{"compound": "trigonal InGeS3", "space_group": "#162", "method": "rVV10", "lowest optical phonon at the zone centre (negative if imaginary) [cm⁻¹]": 46.65}
{"compound": "PbSWO6", "space_group": "P3", "method": "DFT (PBEsol)", "shear modulus (Hill average) [GPa]": 22.66, "Young's modulus (Hill average) [GPa]": 57.97, "elastic constant C11 [GPa]": 91.79, "elastic constant C12 [GPa]": 39.87, "elastic constant C13 [GPa]": 29.40}